According to PBEsol ΔSCF on r²SCAN+rVV10 geometries, a surface Zr atom (bonded to 6 O and H; 0.9 Å below the adsorbate-free surface's top heavy atom) beside intact adsorbed SiH2(NEt2)2 on clean m-ZrO2(-111) (coverage = 0.75/nm2) (remark: its lab check passed, but had no case like this; less sure for a transition metal in a compound) has a ΔBE(Zr 3d5/2) vs. the substrate peak of -0.31 eV. At the r2SCAN meta-GGA level, an O atom (bonded to 2 Ga and 2 Zn at 1.85 to 2.11 Å) in amorphous Ga-Zn oxide (Ga:Zn = 2:1) (defect-free, quenched sample 7) (remark: such values missed their lab check; a learned potential made the glass) shows a ¹⁷O QCC (C_Q) of 3.17 MHz and an electric field gradient asymmetry parameter of 0.78. At the DFT (PBEsol) level, the band of the rock of BH2 bonded to two Ge (mixed with the bend of GeH bonded to B and two Ge; one mode per cell) at the reacting site after the step BH3(g) → BH2* + H* (at the two atoms of one dimer (bare Ge and bare Ge)) on adsorbate-free Ge(001)-(2x1) (computational cell 2.6 nm² in area) (remark: not checked against measurements; other bonds also changed, which the equation doesn't show; the product may have lower forms) shows an IR band intensity per simulation cell (electric field along the surface normal) of 0.0 km/mol. At the r²SCAN molecular dynamics level, the recoil ejection of Si from the surface of (100)-oriented Si slab with a 2×1 reconstruction and every dimer atom singly terminated by F (Si kicked along the outward surface normal with 13.61 eV, bonded by 4 Si-Si bonds, 2.71 Å beneath the topmost atom, 1.18 nm² supercell, T = 0 K, single trajectory) shows a restoring force F acting on the recoiling Si atom at 55.36 fs of 1.10 eV/Å, a restoring force F acting on the recoiling Si atom at 67.39 fs of 1.15 eV/Å, a restoring force F acting on the recoiling Si atom at 78.66 fs of 1.09 eV/Å, a restoring force F acting on the recoiling Si atom at 93.81 fs of 0.55 eV/Å and a restoring force F acting on the recoiling Si atom at 110.54 fs of 0.38 eV/Å. At the r²SCAN+rVV10 level, an isolated Au adatom on Rh(100) (remark: the program warned about an electronic state) shows a d(ad–Rh), shortest, most stable site of 2.69 Å, a Δz from the clean surface's topmost atom, at the most stable binding site of 1.88 Å, a Bader charge in the ground-state adsorption site of -0.22 e and an abs(ms) of the adatom from Hirshfeld partitioning, lowest-energy adsorption site of 0.00 μB. At the harmonic transition-state theory on r²SCAN+rVV10//rev-vdW-DF2 level, the reaction Ni(tmeda)Cl2* → Ni(tmeda)Cl* + Cl* on Al/Ni-terminated NiAl(110) precovered with 7.3 CH3 per nm² (1.64 nm² cell, tmeda: tetramethylethylenediamine) (remark: the same calculation in rev-vdW-DF2 missed its lab check on clean surfaces' barriers; only an estimate, as no saddle converged; may be too fast, as any rise to the separated fragments isn't counted; may be bound too weakly, as this method favours another spin) shows a log10(k1/s⁻¹), forward step, T = 200 °C of 5.1, a log10(k1/s⁻¹), forward step, T = 300 °C of 6.4 and a log10(k1/s⁻¹), forward step, T = 400 °C of 7.4. According to r²SCAN+rVV10, wurtzite GaN co-doped with Be (25% of cation sites) and Hf (25% of cation sites) (0 GPa, one Ga24Be12Hf12N48 quasirandom supercell, spatially uniform +P to −P switching through P6_3/mmc) (remark: this method missed its lab check; real films switch at far lower fields) has an intrinsic Ec from the steepest slope of the path (forward) of 23.6 MV/cm and an intrinsic coercive field from the maximum slope of the switching path, backward of 20.3 MV/cm. According to r²SCAN+rVV10 + harmonic transition-state theory on rescaled r²SCAN geometries and vibrations, interstitial P diffusion in TiC (space group Fm-3m) (ground state P on a C site with the C atom pushed out, 1 bar P2, dilute limit, no compound formation) (remark: not checked against measurements; the lowest interstitial has a host atom off its site, which may take a high barrier to reach; in the undisturbed crystal it would dissolve less, bind to vacancies more strongly and perhaps move faster; a lower path may have been missed; reaching this path from the most stable site may cost more) has a common logarithm of the permeability coefficient in atoms per metre per second at 100 °C of -71.5, a common logarithm of the permeability coefficient in atoms per metre per second at 400 °C of -31.7 and a common logarithm of the permeability coefficient in atoms per metre per second at 800 °C of -13.2. At the HSE06 hybrid DFT level, a Pd dopant on a Ga site in monoclinic Ga2O3 (charge 0, spin 1/2, on the Ga site with 6 O at a mean 2.00 Å, about C1 symmetry, nucleus: O with 2 Ga at 1.84 to 1.95 Å and 1 Pd at 2.02 Å, 2.02 Å from the atom with the most spin) shows an isotropic ¹⁷O HFCC of -22.4 MHz, an anisotropic part b of the ¹⁷O hyperfine interaction (A∥ = a_iso + 2b) of -5.42 MHz, a quadrupolar coupling constant χ of oxygen-17 of 6.76 MHz, an asymmetry parameter η of 0.50, a local spin population from Voronoi analysis of 0.028 electrons and a s-projected spin magnetization within the atom's PAW sphere of 0.003 electrons. According to HSE06 on r²SCAN+rVV10 geometries, polar orthorhombic (Pca21) ZrO2 with Sc on 6.25% of the cation sites and Cl on 3.12% of the anion sites (stress-free, one quasi-random Zr30Sc2O62Cl2 cell, uniform polarization reversal with oxygen crossing the cation planes, through Pbcm) has a theoretical band gap (at the transition state) of 5.34 eV. According to r²SCAN with half a core hole, the mean spectrum of 8 random O atoms in low-density amorphous InGaZnO4 (5.24 g/cm³) (non-defective cell, melt-quench realization 8, spectrum broadened by 1 eV, photon energies calibrated using the experimental ZnO peak) (remark: not checked against measurements; a learned potential made the glass) has an absorption cross-section at the only O K-edge peak of 1.02 Mb. According to r2SCAN meta-GGA, iron on the gallium site near the interface of SiO2 on polar-face GaN (distance from interface 1 3.2 Å, within GaN, (0001) Ga-face in contact with SiO2) (remark: one site in one model) has a thermodynamic charge-state transition energy (0/-1) from the valence band top of GaN of 2.14 eV. At the DFT (PBEsol) level, the Sc–vacancy pair moving on the Al sublattice in θ-Al2O3 (space group C2/m) (path: the lowest for long-range travel along one line, charge -3) (remark: a rival form or path lies close; not checked against measurements) shows a lowest principal value of the migration dipole tensor, P_saddle − ⟨P_ground⟩ with the ground state averaged over its orientations (positive when it dilates the lattice) of -13.9 eV, a middle eigenvalue of ΔP = P_saddle − ⟨P_ground state⟩, with ⟨ ⟩ the average over orientations (positive for lattice expansion) of 6.7 eV and a ΔP_max, largest principal elastic dipole of the transition state after subtracting the orientation-averaged ground-state dipole (positive for dilatation of the crystal) of 8.5 eV. According to r2SCAN meta-GGA, a Ga atom (bonded to 4 O; 3.97 Å from the defect) at interstitial H (charge -1; as a hydroxyl; nearest metals Zn at 2.2 Å, Ga at 2.5 Å, Zn at 2.5 Å, Zn at 2.7 Å and Ga at 3.0 Å) in amorphous ternary oxide containing gallium and zinc in a mole ratio of 1 to 1 (remark: such values missed their lab check; a learned potential made the glass; metals trap two of the electrons; the sign means little, as η is near 1) has a NQCC C_Q for Ga-71 of -16.5 MHz and an electric field gradient asymmetry parameter of 0.93. At the RPBE on rescaled r²SCAN geometries level, brittle cleavage along a (111) sheet of As solutes occupying Ir lattice sites in Ir (space group Fm-3m) (As areal density 3.91 nm⁻², i.e. 1 per 4 in-plane primitive cells, uncharged cell, interlayer spacing 2.22 Å at the cut) (remark: not checked against measurements) shows a relaxed W_sep (total for the two surfaces) of 3.15 J/m². According to r²SCAN+rVV10, a free-standing (111) film of 6 cation layers cut from polar orthorhombic (Pca21) HfO2 (polar axis c, 1×2 cell, with 2 × (OH⁻ added on the positive face and H⁺ added on the negative face), doped with 1 Si for Hf per 90 Å² cell, dopants in the middle layers) (remark: not checked against measurements) has an average ECN of Si of 4.6, a mean Si bond distance of 1.762 Å, an average atoms-in-molecules (AIM) charge on silicon of 3.18 e and a mean bond-vector change far from the dopant atoms of 0.02 Å. At the B3LYP-D4/C-PCM level, the first transition state in the aqueous cleavage of the Si-O bond of Si(OH)3-OB(OH)3⁻ (a cluster model of borosilicate glass) by HF with HCl (3 further explicit waters, etchant at 1 mol/L, its parts already together, associative path; at this point: Si-F forms) shows a Si–O distance to the leaving group of 1.632 Å, an imag. freq. (abs. value) of 174 1/cm, a bond-forming Si–F distance of 2.113 Å and an angle between the forming bond and the leaving-group bond of 87 °. At the BEEF-vdW on rev-vdW-DF2 geometries level, an ordered monolayer of the carboxylic acid C12H24O3 (R-COOH → RCOO* + H*, R = 11-hydroxyundecyl, H* on a surface anion) on bare wurtzite ZnO(10-10) (2.98 molecules per nm², 1 per cell) (remark: not checked against measurements) shows a ΔE_rxn per molecule (vs uncoated surface + gas, negative if favourable) of -2.81 eV. According to r2SCAN meta-GGA, substitutional P on the C site at the C-core 90° Shockley partial in the basal plane of SiC (space group P6_3mc) (4H polytype, Burgers vector 1/3⟨1-100⟩, line along ⟨11-20⟩, glide plane (0001), core structure: glide set, with the single-period reconstruction, one defect per 12.3 Å of line) (remark: this method missed its lab check in Si; the clean core has a lower form, which was corrected for; the core shifts or is rebuilt, so it depends on the defects' spacing) has a segregation energy to the dislocation for charge state +1, sign chosen so that positive means attraction of 1.76 eV. At the r2SCAN meta-GGA level, a Zn atom (bonded to 4 O; 3.69 Å from the defect) at interstitial H (charge +1; as a hydroxyl; nearest metals Zn at 2.4 Å, Zn at 2.5 Å, Zn at 2.6 Å, Zn at 2.6 Å and Ga at 2.8 Å) in amorphous ternary oxide containing gallium and zinc in a mole ratio of 1 to 5 (remark: such values missed their lab check; a learned potential made the glass) shows a ⁶⁷Zn NMR quadrupolar coupling parameter C_Q of 16.8 MHz and an electric field gradient asymmetry parameter of 0.39. At the r²SCAN on r²SCAN+rVV10 geometries level, a Cl atom (bonded to Hf of the surface) of the adsorbed product of the step SiCl3* → SiCl2* + Cl* (earlier: Si2Cl6 dissociates at its bond to SiCl3; SiCl3 = trichlorosilyl) on clean m-HfO2(-111) (coverage = 0.76/nm2) (remark: the product may have lower forms) shows a Q_Bader of Cl (ground state) of -0.70 e, a net Bader charge of the core-ionized chlorine atom, core-hole charge included of 0.04 e and a change in adsorbate Bader electron population from the ground state to the core-hole state (overestimates electron transfer) of 0.21. At the r²SCAN on HSE06 geometries level, a vacancy–Sc defect pair (v(Ga)–Sc(Ga)) in hexagonal GaN (charge -1, spin 1, about Cs symmetry, nucleus: N with 2 Ga at 1.85 Å and 1 Sc at 1.97 Å, 3.4 Å from the atom with the most spin) shows a ¹⁴N nuclear quadrupole coupling constant of 1.67 MHz and a local spin population from Voronoi analysis of 0.111 electrons. According to r²SCAN+rVV10, the band of the Hf-Cl stretch of Cl bonded to Hf (mixed with the torsion of OH bonded to Si; 2 modes per cell) at the reacting site after the step O-H* + HfCl4 → O-HfCl3* + HCl on amorphous SiO2 with 4.1 OH per nm² (1.5 nm² cell) (remark: such values missed their lab check in r2SCAN+rVV10; one small patch, and a learned potential made the glass; the product may have lower forms; less sure, as it couples to atoms that were held) has an ω_harm (intensity-weighted mean) of 393 1/cm and a harmonic wavenumber ν̃ of the deuterated analogue (D instead of H) of 356 1/cm. At the LAK on r²SCAN geometries level, an O atom (bonded to 3 In and 1 Zn; 2.75 Å from the defect) at an O vacancy (charge +2; the missing O was bonded to 2 In and 1 Ga; nearest metals In at 2.0 Å, In at 2.3 Å, Ga at 2.5 Å, In at 3.1 Å and In at 3.4 Å) in amorphous multicomponent oxide with In, Ga and Zn cations in a mole ratio of 2:1:1 (remark: such values missed their lab check; a learned potential made the glass; includes a lasting rearrangement of the glass) shows a ¹⁷O QCC (C_Q) of -1.47 MHz. At the r²SCAN+rVV10 level, a 6-atom Bi cluster on β-Si3N4(10-10) with 4.5 NH2 and 4.5 NH per nm² (lowest flat-lying form) shows a minimum intra-cluster Bi-Bi bond length of 2.89 Å, a minimum distance to surface N atoms of 2.59 Å, an overall charge state of the cluster from Bader charge analysis of -0.01 e, a total Hirshfeld spin moment of the cluster of 0.0 μB and an energy to detach the cluster from the support with its shape held frozen (positive if bound) of 1.82 eV. At the r²SCAN+rVV10//rev-vdW-DF2 level, the elementary step *N2H4 → 2 *NH2 on Ru(0001) in the presence of 2.9 preadsorbed CH2CHCH2 species per nm² (slab area 1.02 × 10⁻¹⁴ cm² per cell) (remark: the same calculation in rev-vdW-DF2 missed its lab check on clean surfaces' barriers) shows a forward activation barrier from the adsorbed reactant of 0.34 eV, an Ea of the reverse step, with the products adsorbed apart as the reference of 2.49 eV and an ETS(covered) − ETS(clean), both relative to the gas phase of 0.56 eV. At the PBEsol ΔSCF on HSE06 geometries level, an As atom (bonded to 1 Si at 2.52 Å, 1 Ga at 2.59 Å and 2 In at 2.63 to 2.67 Å; bonded to the added Si; 1.9 Å into the In0.5Ga0.5As from the interface) at a Ga dangling bond (backed by two As and one O) with Si in place of the Ga (charge +1; spin moment 1 μB; 0.5 Å into the In0.5Ga0.5As from the interface) in a stack of Al2O3 on In0.5Ga0.5As(001) with cation termination (remark: atoms' shifts narrowly missed their lab check; one small model of the interface; the alloy is an ordered stand-in; the mean of any spin-split line; the defect has rebonded away from its first site) shows an As 3d binding energy shift with respect to the same atom without the defect of 0.36 eV. At the r²SCAN+rVV10 level, the reaction Sc-O + HF → Sc-F + H-O of one molecule with one Sc-O bond in glassy Sc2O3 (at one 2.45 Å bond picked as typical, with the attacked Sc bonded to 7 O, and the leaving O to 5 Sc at angles of 89°, 89°, 92° and 155° to the bond, before the molecule comes) (remark: a learned potential made the glass) shows a net charge on the attacked Sc by Bader partitioning of 2.07 e and an AIM charge on the departing oxygen atom of -1.40 e. According to r2SCAN meta-GGA, a Zn atom (bonded to 4 O; 2.53 Å from the defect) at interstitial H (charge -1; as a hydroxyl; nearest metals Zn at 2.3 Å, Zn at 2.5 Å, Zn at 2.5 Å, Zn at 2.6 Å and Ga at 2.9 Å) in amorphous In-Ga-Zn oxide (In:Ga:Zn = 1:1:4) (remark: such values missed their lab check; a learned potential made the glass; it may ionize in a larger cell; metals trap two of the electrons, and in HSE06 such forms are almost never as stable as charge +1; includes a lasting rearrangement of the glass) has a ⁶⁷Zn NMR quadrupolar coupling parameter C_Q of 26.3 MHz and an electric field gradient asymmetry parameter of 0.67. According to rev-vdW-DF2, Cu(C2H5) adsorbed on the Al/Cu-terminated (101) surface of θ-CuAl2 (remark: this method missed its lab check) has an energy of formation from Cu(s), CH4(g) and H2(g) of 1.21 eV. According to HSE06 hybrid DFT, a S–C defect pair (S(N)–C(N)) in wurtzite AlN (charge +1, spin 1/2, about Cs symmetry, nucleus: Al with 3 N at 1.87 to 1.89 Å and 1 C at 2.03 Å, 2.03 Å from the atom with the most spin) has an aluminum-27 nuclear quadrupole coupling eQV_zz/h of 9.30 MHz, an asymmetry parameter η of 0.14, a local spin population from Voronoi analysis of 0.071 electrons, a s-projected spin magnetization within the atom's PAW sphere of 0.006 electrons, a p-projected spin magnetization within the atom's PAW sphere of 0.033 electrons and a d-orbital spin population in the atom's PAW sphere of 0.014 electrons. According to LAK on r²SCAN geometries, an O atom (bonded to 2 In and 2 Zn; 3.16 Å from the defect) at an O vacancy (charge +2; the missing O was bonded to 2 In and 2 Zn; nearest metals Zn at 2.1 Å, In at 2.2 Å, In at 2.6 Å, Zn at 2.8 Å and Zn at 3.1 Å) in amorphous multicomponent oxide with In, Ga and Zn cations in a mole ratio of 5:1:6 (remark: such values missed their lab check; a learned potential made the glass) has a ¹⁷O QCC (C_Q) of -3.45 MHz.